Simulation summary

alpha-silver gallium oxide (space group R-3m), +2.25% biaxial strain in the (0001) plane | DFT (PBEsol) | average electron effective mass: 0.32 mₑ